Simulation summary

Crystal, Symmetry, System, Theory, Remark, Principal ¹⁷O hyperfine value (smallest in size) [MHz], Principal ¹⁷O hyperfine value (middle in size) [MHz], Principal ¹⁷O hyperfine value (largest in size) [MHz], Core-polarization part of the isotropic ¹⁷O hyperfine coupling [MHz]
α-quartz SiO₂, -, "defect pair of a fluorine interstitial and a nitrogen dopant on an oxygen site, charge -1, spin 1/2, about C1 symmetry, nucleus: O with 2 Si at 1.60 to 1.63 Å, 2.74 Å from the atom with the most spin", HSE06, -, 1.17, 1.58, -3.12, 0.99
monoclinic ZrO₂, -, "missing oxygen atom, charge +1, spin 1/2, on the O site with 3 Zr at a mean 2.09 Å, about C1 symmetry, nucleus: O with 4 Zr at 2.12 to 2.36 Å, 4.43 Å from the atom with the most spin", HSE06, -, -2.42, -2.85, -13.7, 2.00
sapphire (Al₂O₃), -, "defect pair of a hydrogen interstitial and a magnesium dopant on an aluminum site, charge +1, spin 1/2, about C1 symmetry, nucleus: O with 3 Al at 1.80 to 1.84 Å, 2.67 Å from the atom with the most spin", HSE06, this charge is never the stable one, -0.22, -0.29, -16.0, 4.05
monoclinic HfO₂, -, "lanthanum dopant on a hafnium site, charge +2, spin 3/2, about C1 symmetry, nucleus: O with 1 O at 2.09 Å and 4 Hf at 2.20 to 2.45 Å, 7.0 Å from the atom with the most spin", HSE06, "a lower, rearranged state exists", -0.18, -0.49, -74.3, 21.1
rutile TiO2, P42/mnm, "Mg on Ti's site, charge -1, spin 1/2, about Cs symmetry, nucleus: O with 3 Ti at 1.94 to 1.98 Å, 2.69 Å from the atom with the most spin, mean of 2 alike", HSE06, this charge is never the stable one, 0.10, 0.22, -11.3, 3.04
wurtzite ZnO, -, "defect pair of a nitrogen dopant on an oxygen site and a fluorine dopant on an oxygen site, charge +1, spin 1/2, about Cs symmetry, nucleus: O with 4 Zn at 1.93 to 1.98 Å, 3.21 Å from the atom with the most spin, mean of 2 alike", HSE06, -, 0.24, 0.38, -4.97, 1.24
InGaZnO₄, P2/m, "oxygen–gallium divacancy, Ga and Zn ordered in rows, charge 0, spin 1/2, on the O site with 2 Ga and 2 Zn at a mean 1.99 Å, about C1 symmetry, nucleus: O with 2 Ga at 1.88 to 2.17 Å and 2 Zn at 1.99 to 2.00 Å, 2.55 Å from the atom with the most spin", HSE06, -, -8.78, -8.92, -49.2, 11.1
β-Ga2O3, C2/m, "N on O's site next to N on O's site, charge -1, spin 1/2, on the O site with 3 Ga at a mean 1.87 Å and the O site with 3 Ga at a mean 1.87 Å, about C2h symmetry, nucleus: O with 3 Ga at 1.84 to 1.95 Å, 3.15 Å from the atom with the most spin, mean of 2 alike", HSE06, this charge is never the stable one, -0.13, -0.14, -4.71, 1.14
bixbyite In2O3, Ia-3, "F on O's site next to Mg on In's site, charge +1, spin 1/2, on the In site with 6 O at a mean 2.18 Å, about C1 symmetry, nucleus: O with 2 In at 2.19 to 2.29 Å and 1 Mg at 2.22 Å, with the most spin", HSE06, -, 75.4, 77.1, -283, 103
hafnon (HfSiO₄), -, "missing oxygen atom, charge -3, spin 1/2, about Cs symmetry, nucleus: O with 1 Si at 1.62 Å and 2 Hf at 2.16 to 2.17 Å, 3.69 Å from the atom with the most spin, mean of 2 alike", HSE06, the state is in doubt, -15.3, -15.6, -23.1, 1.49